DFT results

formula & space group & case & functional & remark & initial-state ΔBE(N 1s) vs. defect-free crystal (single atom at r = 1.8 Å from defect center) [eV] & N 1s core-electron binding energy shift ΔCEBE referenced to defect-free bulk (initial-state model, mean of 2 atoms at a distance of 1.9 Å from the defect centre) [eV] & initial-state ΔBE(N 1s) vs. defect-free crystal (single atom at r = 2.8 Å from defect center) [eV] & N 1s core-electron binding energy shift ΔCEBE referenced to defect-free bulk (initial-state model, mean of 2 atoms at a distance of 3.0 Å from the defect centre) [eV] & N 1s core-electron binding energy shift ΔCEBE referenced to defect-free bulk (initial-state model, mean of 2 atoms at a distance of 3.1 Å from the defect centre) [eV] & N 1s core-electron binding energy shift ΔCEBE referenced to defect-free bulk (initial-state model, mean of 2 atoms at a distance of 3.7 Å from the defect centre) [eV] \\
\hline
β-trisilicon tetranitride & P6₃/m, hexagonal & nitrogen vacancy complexed with a carbon dopant on a silicon site (VN–CSi), net charge +1, on the nitrogen lattice site with 3 N–Si bonds of 1.73 Å & DFT-r2SCAN & such values missed their lab check & 2.30 & 2.06 & 0.57 & 0.67 & 0.47 & 0.29 \\